Simulation summary

The recoil ejection of Cl from the surface of initially bare W(110), then modified (added Cl: 3.5 per nm²) (kick along the outward normal to the Cl atom, which has 3 Cl-W bonds to the surface and is outermost, 0.85 nm² cell at 0 K, one trajectory after a recoil of 4.479 eV) was studied in r²SCAN molecular dynamics, where its maximum restoring force on the Cl atom equals 2.04 eV/Å, its Cl rise at F$_{max}$ equals 0.68 Å, its emission angle with respect to the normal at the moment the chlorine escapes the surface equals 6 °, its lateral kinetic energy of the Cl atom as it clears the surface equals 0.01 eV, its E$_{kin}$ of the slab at the instant the ejected Cl clears the surface equals 0.06 eV and its largest substrate-atom displacement u$_{max}$ at the instant the emitted Cl gets clear equals 0.12 Å. The recoil ejection of Cl from the surface of clean Si(100)-p(2×2) buckled-dimer surface after addition of 13.5 Cl atoms per nm² (outermost Cl atom with 1 Cl-Si bond to the surface, 5.748 eV recoil along the outward surface normal, 1.18 nm² cell, 0 K, single trajectory) was studied in r²SCAN molecular dynamics, where its maximum restoring force on the Cl atom equals 2.93 eV/Å, its Cl rise at F$_{max}$ equals 0.61 Å, its emission angle with respect to the normal at the moment the chlorine escapes the surface equals 27 °, its lateral kinetic energy of the Cl atom as it clears the surface equals 0.10 eV, its E$_{kin}$ of the slab at the instant the ejected Cl clears the surface equals 0.84 eV and its largest substrate-atom displacement u$_{max}$ at the instant the emitted Cl gets clear equals 0.79 Å.